Calculated properties

formula	symmetry	system	method	result
orthorhombic titanium tungsten boride TiWB3	Cmcm	spin-orbit: if heavy	the Boltzmann equation for a metal (on r2SCAN's electron-phonon coupling, with PBEsol's spin-orbit correction)	phonon contribution to the electrical resistivity at 300 K at the r2SCAN level, with any spin-orbit coupling (SOC) correction included 15.42 μΩ cm; electrical resistivity due to phonon scattering at 300 K in the direction of highest conductivity (r²SCAN plus any spin-orbit coupling correction) 14.03 μΩ cm; ρ_max/ρ_min over directions (r2SCAN, SOC-corrected where applicable) 1.33; r2SCAN electron mean free path at 300 K, including any spin-orbit correction 9.0 nm; Drude relaxation time at 300 K 14.1 fs; r2SCAN resistivity of a square wire of width 8 nm at 300 K, including any spin-orbit correction 27.2 μΩ cm
hexagonal scandium iridium aluminum germanide Sc3IrAl3Ge2	P-62m	spin-orbit: if heavy	the Boltzmann equation for a metal (on r2SCAN's electron-phonon coupling, with PBEsol's spin-orbit correction)	phonon contribution to the electrical resistivity at 300 K at the r2SCAN level, with any spin-orbit coupling (SOC) correction included 43.39 μΩ cm; intrinsic (phonon-limited) resistivity along the easy transport direction at 300 K 39.76 μΩ cm; electrical resistivity anisotropy ratio (max/min) 1.14; r2SCAN electron mean free path at 300 K, including any spin-orbit correction 8.1 nm; τ_Drude (300 K, r2SCAN, SOC-corrected where applicable) 14.8 fs; r2SCAN resistivity of a square wire of width 8 nm at 300 K, including any spin-orbit correction 55.1 μΩ cm
hexagonal Ir-Zn compound Ir3Zn	P63/mmc	spin-orbit: if heavy	the Boltzmann equation for a metal (on r2SCAN's electron-phonon coupling, with PBEsol's spin-orbit correction)	phonon contribution to the electrical resistivity at 300 K at the r2SCAN level, with any spin-orbit coupling (SOC) correction included 159.66 μΩ cm; electrical resistivity due to phonon scattering at 300 K in the direction of highest conductivity (r²SCAN plus any spin-orbit coupling correction) 147.32 μΩ cm; ρ_max/ρ_min over directions (r2SCAN, SOC-corrected where applicable) 1.30; r2SCAN electron mean free path at 300 K, including any spin-orbit correction 1.0 nm; Drude relaxation time at 300 K 4.53 fs; r2SCAN resistivity of a square wire of width 8 nm at 300 K, including any spin-orbit correction 160.8 μΩ cm
orthorhombic Pd-Zn compound Pd2Zn	Pnma	spin-orbit: if heavy	phonons alone in r2SCAN, at 300 K	phonon contribution to the electrical resistivity at 300 K at the r2SCAN level, with any spin-orbit coupling (SOC) correction included 5.95 μΩ cm; r2SCAN electron mean free path at 300 K, including any spin-orbit correction 31.9 nm
rhombohedral S2Sc3Te2	R-3m	spin-orbit: if heavy	the Boltzmann equation for a metal (on r2SCAN's electron-phonon coupling, with PBEsol's spin-orbit correction)	phonon contribution to the electrical resistivity at 300 K at the r2SCAN level, with any spin-orbit coupling (SOC) correction included 93.44 μΩ cm; intrinsic (phonon-limited) resistivity along the easy transport direction at 300 K 67.51 μΩ cm; electrical resistivity anisotropy ratio (max/min) 5.97; r2SCAN electron mean free path at 300 K, including any spin-orbit correction 4.0 nm; τ_Drude (300 K, r2SCAN, SOC-corrected where applicable) 8.5 fs; r2SCAN resistivity of a square wire of width 8 nm at 300 K, including any spin-orbit correction 92.3 μΩ cm
rhombohedral SbSe3Y4	R-3m	spin-orbit: if heavy	the Boltzmann equation for a metal (on r2SCAN's electron-phonon coupling, with PBEsol's spin-orbit correction)	phonon contribution to the electrical resistivity at 300 K at the r2SCAN level, with any spin-orbit coupling (SOC) correction included 48.40 μΩ cm; intrinsic (phonon-limited) resistivity along the easy transport direction at 300 K 45.95 μΩ cm; electrical resistivity anisotropy ratio (max/min) 1.18; r2SCAN electron mean free path at 300 K, including any spin-orbit correction 4.0 nm; τ_Drude (300 K, r2SCAN, SOC-corrected where applicable) 5.0 fs; r2SCAN resistivity of a square wire of width 8 nm at 300 K, including any spin-orbit correction 65.2 μΩ cm
Li8Mg	R-3	spin-orbit: if heavy	phonons alone in r2SCAN, at 300 K	phonon contribution to the electrical resistivity at 300 K at the r2SCAN level, with any spin-orbit coupling (SOC) correction included 16.47 μΩ cm; r2SCAN electron mean free path at 300 K, including any spin-orbit correction 7.6 nm
rhombohedral zirconium tantalum carbide Zr2Ta2C3	R-3m	spin-orbit: if heavy	the Boltzmann equation for a metal (on r2SCAN's electron-phonon coupling, with PBEsol's spin-orbit correction)	phonon contribution to the electrical resistivity at 300 K at the r2SCAN level, with any spin-orbit coupling (SOC) correction included 21.69 μΩ cm; intrinsic (phonon-limited) resistivity along the easy transport direction at 300 K 21.18 μΩ cm; electrical resistivity anisotropy ratio (max/min) 1.08; r2SCAN electron mean free path at 300 K, including any spin-orbit correction 10.5 nm; τ_Drude (300 K, r2SCAN, SOC-corrected where applicable) 16.4 fs; r2SCAN resistivity of a square wire of width 8 nm at 300 K, including any spin-orbit correction 45.9 μΩ cm
hexagonal scandium niobium boride ScNb2B6	P6/mmm	spin-orbit: if heavy	phonons alone in r2SCAN, at 300 K	phonon contribution to the electrical resistivity at 300 K at the r2SCAN level, with any spin-orbit coupling (SOC) correction included 9.29 μΩ cm; r2SCAN electron mean free path at 300 K, including any spin-orbit correction 14.3 nm
C54 titanium disilicide	-	spin-orbit: if heavy	phonons alone in r2SCAN, at 300 K	phonon contribution to the electrical resistivity at 300 K at the r2SCAN level, with any spin-orbit coupling (SOC) correction included 11.13 μΩ cm; r2SCAN electron mean free path at 300 K, including any spin-orbit correction 12.2 nm
Zr3TiN4	Cmmm	spin-orbit: if heavy	phonons alone in r2SCAN, at 300 K	phonon contribution to the electrical resistivity at 300 K at the r2SCAN level, with any spin-orbit coupling (SOC) correction included 20.16 μΩ cm; r2SCAN electron mean free path at 300 K, including any spin-orbit correction 3.6 nm
tetragonal yttrium indium silicide Y2InSi2	P4/mbm	spin-orbit: if heavy	phonons alone in r2SCAN, at 300 K	phonon contribution to the electrical resistivity at 300 K at the r2SCAN level, with any spin-orbit coupling (SOC) correction included 30.98 μΩ cm; r2SCAN electron mean free path at 300 K, including any spin-orbit correction 7.6 nm